a single Ag adatom on Ru(0001) under 1.5% of biaxial tension by r2SCAN+rVV10 (remark: the program warned about an electronic state) → energy in the hcp hollow less that in the fcc hollow -0.009 eV